Calculated properties

Task: estimate the DFT-PBEsol result for Zr3Pb (Cmcm) (remark: without LO-TO splitting).
Answer: maximum zone-center phonon frequency (no LO-TO splitting) 197 cm^-1